DFT results

DFT-r2SCAN run on TiPdGe (P31m), substitutional Ru on the Ti site (Ru_Ti), substituted fraction x = 1/9 finished: density of states within about 0.4 eV of the Fermi level = 0.658 states/eV per atom